Simulation summary

Ba4Zn2Bi3P in Cm by HSE06 => average nearest-neighbor distance at the 2-coordinate Bi site 2.879 Å
ordered Cs0.5K1.5AuBi in Pm by r2SCAN => average nearest-neighbor distance at the 2-coordinate Bi site 2.747 Å